Crystal  Case  Theory  Remark  Result
Al(CH$_{3}$)$_{3}$I adsorbed on Al-terminated Al$_{3}$Ta(110) precovered with 8.6 C per nm²  1.4 nm² cell  rev-vdW-DF2  the surface itself rearranges; the layer rearranges into a lower form than its reference; an adsorbate has partly split; the layer has a lower arrangement that the search missed; may include a further rebuilding of the surface  work function change on adsorption -0.38 eV; highest harmonic wavenumber of the adsorbate 3013 cm-1
AlHCp adsorbed on Al-terminated Ni2Al3(10-11)  -  rev-vdW-DF2  -  work function change on adsorption (one adsorbate per 1.21 nm²) -0.03 eV; highest harmonic wavenumber of the adsorbate 3080 cm-1
Al(CH3CH(CH2)CH3)3 adsorbed on Al-terminated θ-CuAl2(001) precovered with 7.1 Cl per nm²  1.83 nm² cell  rev-vdW-DF2  the surface itself rearranges; it may split as it lands  work function change on adsorption 0.17 eV; highest harmonic wavenumber of the adsorbate 3010 cm-1